formula & system & functional & remark & Ta 4f core-level shift relative to the free TaF$_5$ molecule (solid BE from E$_F$, molecular BE from E$_{vac}$) [eV] & Ta 4f BE shift vs. the mean BE inside the defect-free electrode [eV] & Ta 4f ΔBE (initial-state part, ref. mean BE inside the electrode without the defect) [eV] & Ta 4f CLS, final-state part (ref. electrode interior mean, no defect) [eV] \\
\hline
monoclinic HfO$_2$(001) film with TaN(001) top and bottom electrodes & Ta atom (bonded to 1 H at 1.91 Å, 5 N at 2.08 to 2.48 Å and 1 Ta at 2.84 Å; bonded to the added H; in the electrode's outer plane) at interstitial H (1.8 Å into the monoclinic HfO2(001) from the electrode's outer plane) in a stack & PBEsol ΔSCF on r2SCAN geometries & atoms' shifts narrowly missed their lab check; one small model of the interface; the stack has a lower, rebuilt form & -11.47 & 0.04 & -0.03 & 0.07 \\